MgNZr6 in P-1 by PBEsol → density of states N(E) averaged over approximately EF ± 0.4 eV 0.985 states/eV per atom
1T-titanium(IV) selenide in P-3m1, Si_{Ti} center, 1 out of 9 by LDA → density of states N(E) averaged over approximately EF ± 0.4 eV 0.359 states/eV per atom
InTeTl in Cmc21 by r²SCAN → density of states N(E) averaged over approximately EF ± 0.4 eV 0.221 states/eV per atom
Sc5HfCu4 in P4/mmm by PBEsol → density of states N(E) averaged over approximately EF ± 0.4 eV 0.934 states/eV per atom
CoRu3Sc4 in Fmmm by r²SCAN → density of states N(E) averaged over approximately EF ± 0.4 eV 0.739 states/eV per atom
GaIr2Ti in P4/mmm, neutral Ga_{Ti} center, 32 atoms per supercell by PBEsol → density of states N(E) averaged over approximately EF ± 0.4 eV 0.394 states/eV per atom
Ir5Ru in Cmmm, neutral V_{Ru} center, 36 atoms per supercell by MS-PBEl → density of states N(E) averaged over approximately EF ± 0.4 eV 0.925 states/eV per atom
PtS3TeTi in P3m1, As_{S} center (site 3 of 3), x_As = 8.33% by r2SCAN+D3(BJ) → density of states N(E) averaged over approximately EF ± 0.4 eV 0.454 states/eV per atom
O8Rb in C2/m by HSE06 → density of states N(E) averaged over approximately EF ± 0.4 eV 0.180 states/eV per atom
CuMg3Si2Y3 in P-62m by r²SCAN → density of states N(E) averaged over approximately EF ± 0.4 eV 0.327 states/eV per atom
ZrTiTe4 in P2/m, Mo substituting for Zr, 1 in 4 by SCAN+rVV10 → density of states N(E) averaged over approximately EF ± 0.4 eV 0.343 states/eV per atom, spin polarization ratio near the Fermi energy 14.17 %, net spin magnetisation per cell 2.763 μB, highest spin moment of any atom 2.104 μB
AgAl4Cu3Ti4 in Amm2, neutral V_{Cu} center (site 2 of 2), 36 atoms per supercell by vdW-DF → density of states N(E) averaged over approximately EF ± 0.4 eV 0.806 states/eV per atom, spin polarization ratio near the Fermi energy -5.48 %, net spin magnetisation per cell 12.19 μB, highest spin moment of any atom 1.083 μB